Calculated properties

When ZnSnP2 (I-42d) is measured, the band gap is 1.45 eV (chalcopyrite, 300 K, direct, undoped). When chalcopyrite ZnSnP2 is calculated with HSE06 hybrid DFT, the computed largest spacing between adjacent energy levels near the Fermi level is 1.705 eV and the computed ε(lowest unoccupied) − ε(highest occupied) is 1.705 eV. We ran r2SCAN meta-GGA on the (100) surface of CaZrP (P4/nmm) (18.5 Å film) and found that its average nearest-neighbor distance is 2.855 angstrom, its distance between the top and bottom atomic planes of the slab is 16.77 angstrom and its shortest interatomic distance is 2.664 angstrom.